| Formula | Space group | Method | Result |
|---|---|---|---|
| CaPtAl9 | P63/mmc, no. 194 | r2SCAN meta-GGA | minimum platinum–aluminum bond distance d_min 2.56 Å; minimum calcium–aluminum bond distance d_min 3.35 Å |
| Pb3Bi2O8 | C2/m, no. 12 | r2SCAN meta-GGA | minimum lead–oxygen bond distance d_min 2.14 Å; minimum bismuth–oxygen bond distance d_min 2.26 Å |
| Ni2Zn3 | P4/mmm | r2SCAN meta-GGA | minimum nickel–zinc bond distance d_min 2.47 Å; shortest Zn–Zn distance 2.64 Å |
| Ti2Nb3Pd | P-1, no. 2 | r2SCAN meta-GGA | minimum titanium–palladium bond distance d_min 2.69 Å; minimum titanium–niobium bond distance d_min 2.76 Å; shortest Nb–Nb distance 2.77 Å |
| Pa4VO10 | R-3m, no. 166 | r2SCAN meta-GGA | minimum vanadium–oxygen bond distance d_min 2.07 Å; minimum protactinium–oxygen bond distance d_min 2.10 Å |
| ordered LaRh2Ge0.5Si1.5 | P-4m2, no. 115 | r2SCAN meta-GGA | minimum rhodium–silicon bond distance d_min 2.44 Å; minimum rhodium–germanium bond distance d_min 2.48 Å; minimum lanthanum–rhodium bond distance d_min 3.20 Å |
| SrAuGe2 | Cmcm, no. 63 | r2SCAN meta-GGA | minimum gold–germanium bond distance d_min 2.53 Å; minimum strontium–gold bond distance d_min 3.39 Å |
| V3Mo2Fe | P4/mmm | r2SCAN meta-GGA | minimum vanadium–iron bond distance d_min 2.59 Å; minimum vanadium–molybdenum bond distance d_min 2.62 Å |
| Cs3BiSc2Te6 | C2/m | r2SCAN+rVV10 | minimum scandium–tellurium bond distance d_min 2.97 Å; minimum bismuth–tellurium bond distance d_min 3.12 Å; minimum cesium–tellurium bond distance d_min 3.69 Å |
| Ti2VMo2 | R-3m, no. 166 | r2SCAN meta-GGA | shortest Mo–Mo distance 2.60 Å; minimum titanium–molybdenum bond distance d_min 2.66 Å; minimum vanadium–molybdenum bond distance d_min 2.73 Å |
| Na2PmDyTe4 | P2/m, no. 10 | r2SCAN+rVV10 | minimum dysprosium–tellurium bond distance d_min 3.09 Å; minimum promethium–tellurium bond distance d_min 3.14 Å; minimum sodium–tellurium bond distance d_min 3.19 Å |
| ZnMn4S8 | F-43m, no. 216 | r2SCAN meta-GGA | minimum zinc–sulfur bond distance d_min 2.31 Å; minimum manganese–sulfur bond distance d_min 2.36 Å |
| Rb2ZrMo3O12 | C2/c | r2SCAN meta-GGA | minimum molybdenum–oxygen bond distance d_min 1.72 Å; minimum zirconium–oxygen bond distance d_min 2.07 Å; minimum rubidium–oxygen bond distance d_min 2.91 Å |
| ordered Ba0.8Ca0.2Mg | P4/mmm, no. 123 | r2SCAN meta-GGA | shortest Mg–Mg distance 3.43 Å; minimum calcium–magnesium bond distance d_min 3.48 Å; minimum barium–magnesium bond distance d_min 3.77 Å |
| LaIrPdGa2 | P4/nmm, no. 129 | r2SCAN meta-GGA | minimum iridium–gallium bond distance d_min 2.46 Å; minimum palladium–gallium bond distance d_min 2.53 Å; minimum lanthanum–gallium bond distance d_min 3.30 Å |
| CeAg2HgCl8 | P2/m | r2SCAN+rVV10 | minimum mercury–chlorine bond distance d_min 2.44 Å; minimum cerium–chlorine bond distance d_min 2.60 Å; minimum silver–chlorine bond distance d_min 2.69 Å |